First-principles data

formula, case, functional, remark, result
substitutional Al at the Hf site in an amorphous HfO2 stack between TiN(001) electrodes with 5.2 extra O/nm², "5.6 angstrom from the electrode's outer atomic plane at interface no. 1, inside non-crystalline HfO2, bonding partners 7 O, 8.6×10¹³ per square centimetre", LAK, one site in one model, charge state at the electrode Fermi level -1 e; number of electrons transferred from the defect to the electrode (Bader) -0.37; net Bader charge of the Al atom 2.60 e
an O vacancy in a stack of amorphous ZrO2 between TiN(001) electrodes with 5.2 more O per nm², "6.0 Å from the electrode's outer plane at interface 1, in the amorphous ZrO2, at a site bonded to 3 Zr, 8.6×10¹³ per cm²", LAK, one site in one model; the defect moves or rebonds away from this site; includes another atom's leaving its site, charge state at the electrode Fermi level 2 e; number of electrons transferred from the defect to the electrode (Bader) 0.82